Calculated properties

Compound & Case & Method & Remark & Result \\
\hline
two-step (AB) thermal ALD of Ir on single-crystal Ir(100), A = IrF$_{6}$, B = SiH$_{4}$ & doses: 10 Pa for 2 s then 100 Pa for 10 s, with 5 s purges & a mean-field microkinetic model on rev-vdW-DF2 (worse than guessing on published processes) & this model missed its lab check; some by-products' volatility is assumed; rests on which adsorbates are assumed to crowd each other; the precursor may go on decomposing, so the real window may end far lower; the film may be impure; by-products leave only because the model's crowding weakens their binding & lowest temperature of the ALD window (scanned from 50 to 400 °C) 275 °C; highest temperature of the ALD window (scanned from 50 to 400 °C) 400 °C \\
thermal ALD of Cu on Cu(111) from Cu(P(CH3)3)Cp, then H2O2 & doses: 10 Pa for 2 s then 100 Pa for 10 s, with 5 s purges & a mean-field microkinetic model on optB88-vdW//rev-vdW-DF2 (worse than guessing on published processes) & this model missed its lab check; the precursor already loosens a ligand as it lands; the model has no sink for the precursor's carbon, so any that stays limits growth; saturation is unsure, as dense layers rebuild the surface & lowest temperature of the ALD window (scanned from 50 to 400 °C) 225 °C \\
thermal ALD growth of NiSi on Ni,Si-terminated NiSi (010) (b < a < c) with CpNi(C3H5) as the first reactant and Si$_{2}$H$_{6}$ as the second & doses: 10 Pa for 2 s then 100 Pa for 10 s, with 5 s purges & a mean-field microkinetic model on RPBE//rev-vdW-DF2 (worse than guessing on published processes) & this model missed its lab check; growth from the precursor alone may be false; the precursor already loosens a ligand as it lands; the model has no sink for the precursor's carbon, so any that stays limits growth; saturation is unsure, as dense layers rebuild the surface; near this end, the deposit may be partly another silicide or the metal & lowest temperature of the ALD window (scanned from 50 to 400 °C) 50 °C \\
AB-type Pt-on-Pt(111) thermal ALD (A = Pt(acac)2, B = N$_{2}$O) & doses: 10 Pa for 2 s then 100 Pa for 10 s, with 5 s purges, acac: acetylacetonate & a mean-field microkinetic model on optB88-vdW//rev-vdW-DF2 (worse than guessing on published processes) & this model missed its lab check; the model has no sink for the precursor's carbon, so any that stays limits growth & lowest temperature of the ALD window (scanned from 50 to 400 °C) 300 °C \\